Calculated properties

Compound  Case  Theory  Remark  Result
Er-doped antipolar orthorhombic Pbca ZrO$_{2}$ with 6.25% Er on the cation sites and 1.56% charge-compensating O vacancies on the O sites  0% biaxial strain relative to the polar phase's (001) plane, lowest-energy orientation for this phase, one Zr$_{30}$Er$_{2}$O$_{63}$ SQS cell  GGA-PBEsol  not checked against measurements; 4f levels left out  calculated band gap (counting any defect levels) 3.42 eV
In-Zn-O in the amorphous phase (In:Zn at. ratio 2:1)  O atom (neighbours Zn at 1.95 Å (which has 4 O), In at 2.09 Å (6 O), In at 2.11 Å (6 O)), defect-free quenched configuration #2, spectral broadening 1 eV, measured ZnO peak used as the energy calibration standard  r2SCAN with half a core hole  not checked against measurements; a learned potential made the glass  O K-edge XANES peak height (absolute cross section, peak 1 of 4) 0.94 Mb; O K-edge XANES peak height (absolute cross section, 2nd of 4 peaks) 0.80 Mb; O K-edge absorption cross section at the 3rd of 4 peaks 0.73 Mb; peak absorption cross section σ$_{peak}$ at the oxygen K edge (4th peak out of 4) 0.51 Mb
otherwise H-terminated Si(001)-(2×1)  reaction Ge2H5* + H* → GeH2* + GeH4(g) (elimination from an adsorbed fragment; the group's GeH3 leaves with the other site's H, and its Ge atom bonds to that site) at the two atoms of one dimer (Si-Ge2H5 and Si-H), 2.36 nm² surface cell  r2SCAN+rVV10  not checked against measurements; a higher saddle may lie on the way; other bonds change too; the saddle covers only part of the step  reverse activation energy relative to the adsorbed products 1.16 eV
amorphous In-Zn oxide (In:Zn = 1:5)  Zn atom (bonded to 4 O at 1.95 to 2.06 Å), defect-free, quenched sample 5  r²SCAN  such values missed their lab check; a learned potential made the glass  nuclear quadrupole coupling constant C_Q of ⁶⁷Zn 17.8 MHz; EFG asymmetry parameter η 0.56
OH-terminated α-cristobalite SiO$_{2}$(101) with 4.9 single Si-OH groups per nm²  band of the O-H stretch of weakly hydrogen-bonded OH bonded to Si (mixed with the O-H stretch of OH bonded to Si; one mode per cell) at the reacting site after the step B-O-H* + HfCl4 → B-O-HfCl3* + HCl (earlier: BCl3 binds at O-H and loses Cl as HCl, then H2O replaces the grafted group's Cl with OH, releasing HCl (twice)), 1.6 nm² supercell  GGA-PBEsol  the product may have lower forms  d$_{avg}$ of the bonds involved in the stretching mode 0.980 Å
Ge(100)-(2×1) with mixed OH/H termination (one OH and one H on every dimer, all OH on a common side of the row) in which 3.1 OH/nm² have been swapped for Cl  surface unit cell of 1.28 nm²  r2SCAN+rVV10  this method missed its lab check on level shifts  modification-induced vacuum level shift, measured against the potential deep inside the slab 0.88 eV
bare (0001)-oriented Ru  gain peak (mostly the C-H stretch of CH3 bonded to N; the highest in wavenumber of 3 such) in the infrared difference spectrum (after less before, reacting groups only, field normal to the surface, 20 cm-1 line width) of the step SiMe3* → SiMe2* + Me* (earlier: SiMe3(NMe2) dissociates at its bond to NMe2), 1.0 nm² supercell  r2SCAN+rVV10  not checked against measurements; the product may have lower forms  ΔI$_{IR}$ gained per cell (equal-height single line) 2.0 km/mol
amorphous In-Ga oxide (In:Ga = 1:2)  In atom (bonded to 5 O; to 6 O without the defect; 3.34 Å from the defect) at interstitial H (charge -1; as H on metal; nearest metals Ga at 1.8 Å, In at 2.1 Å, In at 2.4 Å, In at 3.3 Å and Ga at 3.5 Å)  r²SCAN  such values missed their lab check, which had only other elements; a learned potential made the glass; usually not the lowest form at this charge; includes a lasting rearrangement of the glass  ¹¹⁵In quadrupolar coupling constant C_Q 393 MHz; EFG asymmetry parameter η 0.75